DFT results

hydroxylated TiO2 (anatase) (001), 4.7 terminal OH/nm^2, reaction O-H* + SiH2Cl2 → O-SiH2Cl* + HCl (first ligand exchange), 1.28 nm² cell
functional: rev-vdW-DF2//r2SCAN+rVV10
remark: not checked against measurements; a more strongly bound state lies off this path
adsorption energy before reaction (negative if bound): -0.37 eV

amorphous InZnO_x (In/Zn = 5/1), O atom (bonded to 3 In and 1 Zn; 3.03 Å from the defect) at an O vacancy (charge 0; the missing O was bonded to 1 In and 2 Zn; nearest metals Zn at 1.6 Å, Zn at 1.6 Å, In at 1.8 Å, In at 3.1 Å and In at 3.6 Å)
functional: LAK on r2SCAN geometries
remark: such values missed their lab check; a learned potential made the glass; the sign means little, as η is near 1
quadrupole coupling C_Q of ¹⁷O: 1.18 MHz